DFT results

Q: What does PBEsol on r²SCAN+rVV10 geometries give for anatase TiO2:Zn,W (1 Zn and 1 W at Ti sites, 8-formula-unit cell) (stress-free P-42m cell, most stable atomic arrangement found, axes from the ideal anatase unit cell (a ≤ b)) (remark: not checked against measurements)?
A: The mean Born effective charge of W along a is 6.35 e, the mean Born effective charge of W along b is 6.35 e, the mean Born effective charge of W along c is 7.28 e, the mean Born effective charge of O along a is -3.06 e, the mean Born effective charge of O along b is -3.06 e and the mean Born effective charge of O along c is -2.68 e.